DFT results

When Eu2Ir3Pt (R-3m) is calculated with DFT-r2SCAN, the net spin moment is 2.1 Bohr magnetons per atom.
We ran DFT (LDA) on Fe2Ru3Co4Ni (Pm, monoclinic) and found that its net spin moment is 0.9 Bohr magnetons per atom.
When the (11-20) surface plane of Ru2CoNi (P-6m2, hexagonal) (3.9 Å film) is calculated with DFT-PBEsol, the net spin moment is 0.7 Bohr magnetons per atom.
When Mg4VO5 (I4/m, tetragonal) is calculated with PBEsol+SOC (remark: not the ground state), the net spin moment is 0.3 Bohr magnetons per atom.
We ran DFT-PBEsol on the (100) surface plane of Sc5Co2In4 (Pbam, orthorhombic) (3.7 Å film) and found that its net spin moment is 0.1 Bohr magnetons per atom.
When the (11-20) surface plane of copper chromium disulfide (R3m, rhombohedral) (6.9 Å film) is calculated with WC, the net spin moment is 0.8 Bohr magnetons per atom.
We ran DFT-PBEsol on Ni10Au2InCo3 (Pmmm, orthorhombic) and found that its net spin moment is 0.6 Bohr magnetons per atom.
When CrPd4 (I4/m, tetragonal) is calculated with r²SCAN+SOC (remark: not the ground state), the net spin moment is 0.7 Bohr magnetons per atom.
When CrAsS4 (C2/m, monoclinic) is calculated with PBEsol+U+SOC, the net spin moment is 0.5 Bohr magnetons per atom.
We ran DFT-PBEsol on the (110) surface of Co2Ni2GeSi3 (Fmm2) (11.0 Å film) and found that its net spin moment is 0.0 Bohr magnetons per atom.
When AgCrSnSe4 (Imma, orthorhombic) is calculated with GAM, the net spin moment is 0.4 Bohr magnetons per atom.
We ran DFT-PBEsol on the (110) surface plane of NbMnIrAl (F-43m, cubic) (4.3 Å film) and found that its net spin moment is 0.5 Bohr magnetons per atom.
We ran DFT-PBEsol on the (010) surface plane of MnAlSi (Pnma, orthorhombic) (4.5 Å film) (remark: doubtful) and found that its net spin moment is 0.5 Bohr magnetons per atom.
We ran DFT-r2SCAN on Mg4MnPd5 (P4/mmm, tetragonal) (remark: not the ground state) and found that its net spin moment is 0.5 Bohr magnetons per atom.
We ran DFT-PBEsol on IrPtCo6Si4 (Pm, monoclinic) and found that its net spin moment is 0.2 Bohr magnetons per atom.
When the (110) surface plane of Fe8Zn (I4/mmm, tetragonal) (11.9 Å film) is calculated with DFT-r2SCAN, the net spin moment is 2.4 Bohr magnetons per atom.